Calculated properties

We ran r²SCAN on r²SCAN+rVV10 geometries on an O atom (in C4H10O2P; bonded to P, and to W of the surface; accepting an H bond from O) of reacted BuPO3H2 (split into C4H10O2P (on W) and OH (on W)) on clean W(110) (coverage 0.67 × 10¹⁴ cm⁻²) (remark: other products may be lower) and found that its Q_Bader of O (ground state) is -1.44 e, its q_Bader(O) with the core hole (hole charge included) is -0.89 e and its increase in the adsorbate's Bader electron population with the core hole (an overestimate of the charge transfer) is 0.65.
We ran r²SCAN on r²SCAN+rVV10 geometries on an O atom (in C3H11AlNO3; bonded to O and Al; accepting an H bond from O) of the adsorbed product of the step O-AlH2(NMe3)* + O3 → O-AlH(NMe3)(OOOH)* (earlier: AlH3(NMe3) binds at O-H and loses H as H2) on α-cristobalite SiO2(101) with 4.9 single silanols per nm² (coverage 0.61 per nm²) (remark: the product may have lower forms) and found that its Q_Bader of O (ground state) is -0.77 e.
When an additional O atom in a-Ru46W28N26 (individual cell, minimum-energy site, local environment: W at 2.08, 2.09, 2.12, 2.29 Å) is calculated with r²SCAN (remark: a most stable site has a host atom moved to another place, and a lower one may have been missed; a learned potential made the glass), the Bader charge on O is -1.17 e, the approx. partial volume V_O is 9.8 Å^3 and the max. host atom displacement (N moves most) is 2.31 angstrom.
When an O atom (bonded to H and O; donating an H bond to O) of intact adsorbed H2O2 on hydroxylated anatase TiO2(001), with 4.7 terminal OH per nm² (coverage 0.78 per nm²) is calculated with r²SCAN on r²SCAN+rVV10 geometries (remark: the real surface's full reconstruction is left out), the Q_Bader of O (ground state) is -0.60 e.
When an O atom (in C2F3O2; bonded to C, and to Y of the surface) of the adsorbed product of the step OH* + CF3COOH → O2CCF3* + H2O on bixbyite (Ia-3) Y2O3 with a hydroxylated (111) face carrying bridging OH at an areal density of 3.1 nm⁻² (coverage 0.52 × 10¹⁴ cm⁻²) is calculated with r²SCAN on r²SCAN+rVV10 geometries (remark: the product may have lower forms; less sure, as electrons probably drifted into a level that the hole pulls down), the q_Bader(O) with the core hole (hole charge included) is -0.71 e and the increase in the adsorbate's Bader electron population with the core hole (an overestimate of the charge transfer) is 0.25.
We ran r²SCAN on the Zr-F pair (Zr(La)–F(O)) in A-La2O3 (net charge +2, on the oxygen lattice site with 6 O–La bonds of 2.73 Å) and found that its mean QTAIM charge q(O) of 2 atoms 3.3 Å from the centre of the defect is -1.35 e, its Bader charge on a single O atom at 3.5 Å from the defect centre is -1.35 e, its Bader charge on a single O atom at 3.6 Å from the defect centre is -1.36 e, its Bader charge on a single La atom at 4.0 Å from the defect centre is 2.09 e, its Bader charge on a single O atom at 4.2 Å from the defect centre is -1.36 e and its Bader charge on a single La atom at 4.2 Å from the defect centre is 2.10 e.
We ran r²SCAN on the Al-Al pair (Al(Ga)–Al(Ga)) in monoclinic Ga2O3 (charge state 0, at the Ga site coordinated by 6 O at 1.94–2.08 Å) and found that its mean QTAIM charge q(O) of 2 atoms 1.3 Å from the centre of the defect is -1.46 e, its mean QTAIM charge q(O) of 2 atoms 2.3 Å from the centre of the defect is -1.40 e, its mean QTAIM charge q(O) of 2 atoms 2.5 Å from the centre of the defect is -1.38 e, its mean QTAIM charge q(Ga) of 2 atoms 2.6 Å from the centre of the defect is 1.99 e, its mean QTAIM charge q(O) of 4 atoms 3.1 Å from the centre of the defect is -1.40 e and its mean QTAIM charge q(Ga) of 2 atoms 4.0 Å from the centre of the defect is 1.99 e.
When Hf on Al's site next to Si on Al's site in alpha-Al2O3 (space group R-3c) (charge -2) is calculated with r²SCAN, the mean QTAIM charge q(O) of 3 atoms 2.0 Å from the centre of the defect is -1.51 e, the mean QTAIM charge q(O) of 3 atoms 2.5 Å from the centre of the defect is -1.69 e, the mean QTAIM charge q(Al) of 3 atoms 3.2 Å from the centre of the defect is 2.50 e, the mean QTAIM charge q(O) of 3 atoms 3.3 Å from the centre of the defect is -1.61 e, the Bader charge on a single Al atom at 3.7 Å from the defect centre is 2.38 e and the Bader charge on a single O atom at 4.2 Å from the defect centre is -1.69 e.